GaLiK2F6 (Fm-3m) by PET-MAD-S 1.6 (machine-learned potential) → bulk modulus B0 55 GPa